Nb2Zr3Ge3 (space group C2/m, monoclinic) by r2SCAN meta-GGA → K0 150 GPa
WTi2O6 (space group Pbcn, orthorhombic) by r2SCAN+U → largest local moment 0.85 Bohr magnetons, μ0M 0.00 T, FM stabilisation energy against the most favourable competing order -78 meV per magnetic atom
MoTaKO6 (space group P4bm, tetragonal) by r2SCAN+rVV10 → atomic volume 13 Å³ per atom
Nb3C (space group C2/m) by r2SCAN meta-GGA → net spin moment 0.0 Bohr magnetons per atom
thallium gallium diselenide (space group I4/mcm, tetragonal) by DD-r2SCANH with spin-orbit coupling → theoretical electronic band gap 1.0 eV [measured: TlGaSe2 (monoclinic, C2/c): band gap = 1.95 eV (indirect)]
SnCoO4 (space group Pbcn, orthorhombic) by r2SCAN+U → formation energy -1.4 eV atom⁻¹
Sn3Pb5TiCs12S4 (space group P1, triclinic) by r2SCAN+rVV10 → calculated density 4.73 g cm⁻³, decomposition energy ΔEd (compound minus competing phases) 39 meV per atom, cohesive energy (E_coh) 2.90 eV atom⁻¹
K3RhO2 (space group Pnma) by r2SCAN meta-GGA → atomic volume 22 Å³ per atom
CoSbF6 (space group R3, rhombohedral) by r2SCAN+U+rVV10 → formation energy -2.4 eV atom⁻¹
NdPd3H4 (space group Imm2) by HSE06+D3 (remark: 4f moments left out) → net spin moment 0.0 Bohr magnetons per atom
ZnHgF4 (space group C2/c, monoclinic) by HSE06 hybrid DFT → theoretical electronic band gap 3.9 eV
ZrInMgN3 (space group P2/c, monoclinic) by r2SCAN meta-GGA → theoretical minimum direct energy gap 1.18 eV